Formula	Space group	Method	Remark	Highest phonon wavenumber at q = 0 (without LO–TO splitting) [cm^-1]
InAg6Al	P-6m2	DFT-PBEsol	without LO-TO splitting	197